Simulation summary

An O atom (bonded to 2 Ga and 1 Zn; 3.83 Å from the defect) at an O vacancy holding one H (charge +1; as H on metal; the missing O was bonded to 1 Ga and 2 Zn; nearest metals Zn at 1.8 Å, Zn at 2.6 Å, Ga at 3.5 Å, Zn at 3.6 Å and Zn at 3.6 Å) in am-InGaZnO4 was studied in LAK on r²SCAN geometries (remark: such values missed their lab check; a learned potential made the glass; includes a lasting rearrangement of the glass), where its ¹⁷O quadrupole coupling C_Q (eQV_zz/h) equals 4.76 MHz.